First-principles data

Calculations on a Ga atom (bonded to 6 O; 3.71 Å from the defect) at an O vacancy holding two H (charge +2; as one H on metal and a hydroxyl; the missing O was bonded to 2 In and 1 Ga; nearest metals Ga at 1.9 Å, In at 2.7 Å, Ga at 3.0 Å, Ga at 3.2 Å and In at 3.4 Å) in amorphous ternary oxide containing indium and gallium in a mole ratio of 1 to 2 with HSE06 on r2SCAN geometries (remark: such values missed their lab check; a learned potential made the glass) yield a C_Q (e²qQ/h) of ⁷¹Ga of 16.7 MHz.
Calculations on a Ga atom (bonded to 5 O; 3.98 Å from the defect) at interstitial H (charge -1; as H on metal; nearest metals Ga at 1.7 Å, Zn at 1.8 Å, Ga at 2.7 Å, Ga at 3.1 Å and In at 3.2 Å) in amorphous indium gallium zinc oxide with an atomic ratio of In:Ga:Zn = 2:3:1 with LAK on r2SCAN geometries (remark: such values missed their lab check; a learned potential made the glass; usually not the lowest form at this charge; the sign means little, as η is near 1) yield a C_Q (e²qQ/h) of ⁷¹Ga of 7.0 MHz.
Calculations on a Ga atom (bonded to 4 O; 2.44 Å from the defect) at interstitial H (charge -1; as a hydroxyl; nearest metals Ga at 2.4 Å, Ga at 2.4 Å, Zn at 2.6 Å, Ga at 3.2 Å and Ga at 3.3 Å) in InGaZnO<sub>4</sub> (amorphous, quench rate = 3 K/ps) with LAK on r2SCAN geometries (remark: such values missed their lab check; a learned potential made the glass; it may ionize in a larger cell; metals trap two of the electrons, and in HSE06 such forms are almost never as stable as charge +1) yield a C_Q (e²qQ/h) of ⁷¹Ga of 19.5 MHz.
With DFT (r2SCAN), we obtain for a Ga atom (with a share of the trapped electrons; neighbours O at 1.93, 1.93 and 1.96 Å; nearest metal Zn at 2.38 Å; 4.32 Å from the defect) at interstitial H (charge -1; as a hydroxyl; nearest metals Ga at 2.3 Å, Zn at 2.4 Å, Zn at 2.6 Å, Zn at 2.7 Å and Zn at 2.9 Å) in amorphous Ga-Zn oxide (Ga:Zn = 1:1) (remark: such values missed their lab check; a learned potential made the glass; metals trap two of the electrons) a C_Q (e²qQ/h) of ⁷¹Ga of -25.5 MHz and a quadrupole asymmetry parameter η of 0.72.
Calculations on a Ga atom (bonded to 4 O; 2.61 Å from the defect) at interstitial H (charge -1; as a hydroxyl; nearest metals Zn at 2.4 Å, Ga at 2.6 Å, Zn at 2.6 Å, Ga at 2.6 Å and Zn at 3.0 Å) in amorphous ternary oxide containing gallium and zinc in a mole ratio of 1 to 2 with LAK on r2SCAN geometries (remark: such values missed their lab check; a learned potential made the glass; metals trap two of the electrons, and in HSE06 such forms are almost never as stable as charge +1) yield a C_Q (e²qQ/h) of ⁷¹Ga of 15.3 MHz.
Calculations on a Ga atom (bonded to 6 O; 3.44 Å from the defect) at an O vacancy holding two H (charge 0; as two H on metals; the missing O was bonded to 2 Ga and 1 Zn; nearest metals Zn at 1.7 Å, Ga at 1.9 Å, Ga at 2.1 Å, Ga at 3.1 Å and Zn at 3.3 Å) in amorphous indium gallium zinc oxide with an atomic ratio of In:Ga:Zn = 1:2:1 with HSE06 on r2SCAN geometries (remark: such values missed their lab check; a learned potential made the glass) yield a C_Q (e²qQ/h) of ⁷¹Ga of -10.7 MHz.
With HSE06 on r2SCAN geometries, we obtain for a Ga atom (bonded to 5 O; 2.34 Å from the defect) at interstitial H (charge +1; as a hydroxyl; nearest metals Ga at 2.3 Å, Ga at 2.4 Å, Ga at 2.5 Å, Ga at 2.6 Å and Ga at 3.4 Å) in amorphous ternary oxide containing gallium and zinc in a mole ratio of 5 to 1 (remark: such values missed their lab check; a learned potential made the glass; includes a lasting rearrangement of the glass) a C_Q (e²qQ/h) of ⁷¹Ga of -14.4 MHz.
Calculations on a Ga atom (bonded to 4 O; to 5 O without the defect; 2.65 Å from the defect) at an O vacancy (charge +2; the missing O was bonded to 3 Ga; nearest metals Ga at 2.1 Å, Ga at 2.3 Å, Ga at 2.7 Å, Ga at 2.7 Å and Ga at 3.8 Å) in amorphous ternary oxide containing indium and gallium in a mole ratio of 1 to 5 with LAK on r2SCAN geometries (remark: such values missed their lab check; a learned potential made the glass) yield a C_Q (e²qQ/h) of ⁷¹Ga of 20.8 MHz.
Calculations on a Ga atom (bonded to 4 O at 1.81 to 1.87 Å) in amorphous ternary oxide containing indium and gallium in a mole ratio of 1 to 1 (defect-free, quenched sample 8) with LAK on r2SCAN geometries (remark: such values missed their lab check; a learned potential made the glass) yield a C_Q (e²qQ/h) of ⁷¹Ga of 23.9 MHz.
Calculations on a Ga atom (bonded to 4 O; 2.47 Å from the defect) at interstitial H (charge -1; as a hydroxyl; nearest metals Ga at 2.5 Å, Zn at 2.5 Å, Zn at 2.5 Å, Ga at 3.0 Å and Ga at 3.0 Å) in amorphous Ga-Zn oxide (Ga:Zn = 2:1) with HSE06 on r2SCAN geometries (remark: such values missed their lab check; a learned potential made the glass; metals trap two of the electrons; includes a lasting rearrangement of the glass; the sign means little, as η is near 1) yield a C_Q (e²qQ/h) of ⁷¹Ga of 13.2 MHz.
Calculations on a Ga atom (bonded to 5 O at 1.83 to 2.18 Å) in amorphous indium gallium zinc oxide with an atomic ratio of In:Ga:Zn = 1:3:2 (defect-free, quenched sample 6) with r2SCAN with semicore states (remark: such values missed their lab check; a learned potential made the glass) yield a C_Q (e²qQ/h) of ⁷¹Ga of -26.8 MHz.
Calculations on a Ga atom (bonded to 4 O at 1.81 to 1.85 Å) in amorphous In-Ga-Zn oxide (In:Ga:Zn = 1:4:1) (defect-free, quenched sample 3) with r2SCAN with semicore states (remark: such values missed their lab check; a learned potential made the glass; the sign means little, as η is near 1) yield a C_Q (e²qQ/h) of ⁷¹Ga of 8.8 MHz.
Calculations on a Ga atom (bonded to 4 O at 1.82 to 1.83 Å) in amorphous indium gallium zinc oxide with an atomic ratio of In:Ga:Zn = 3:2:1 (defect-free, quenched sample 5) with LAK on r2SCAN geometries (remark: such values missed their lab check; a learned potential made the glass) yield a C_Q (e²qQ/h) of ⁷¹Ga of 7.8 MHz.
With r2SCAN with semicore states, we obtain for a Ga atom (bonded to 4 O at 1.81 to 1.90 Å) in amorphous ternary oxide containing gallium and zinc in a mole ratio of 1 to 5 (defect-free, quenched sample 7) (remark: such values missed their lab check; a learned potential made the glass) a C_Q (e²qQ/h) of ⁷¹Ga of -10.4 MHz.
With r2SCAN with semicore states, we obtain for a Ga atom (bonded to 4 O at 1.82 to 1.89 Å) (the highest in coupling of 4 such) in amorphous Ga2O3 (defect-free, quenched sample 8) (remark: such values missed their lab check; a learned potential made the glass) a C_Q (e²qQ/h) of ⁷¹Ga of 20.4 MHz.
With LAK on r2SCAN geometries, we obtain for a Ga atom (bonded to 4 O; 3.73 Å from the defect) at interstitial H (charge +1; as a hydroxyl; nearest metals In at 2.5 Å, Ga at 2.6 Å, In at 2.7 Å, In at 2.7 Å and In at 2.7 Å) in amorphous indium gallium zinc oxide with an atomic ratio of In:Ga:Zn = 3:1:1 (remark: such values missed their lab check; a learned potential made the glass) a C_Q (e²qQ/h) of ⁷¹Ga of 12.9 MHz.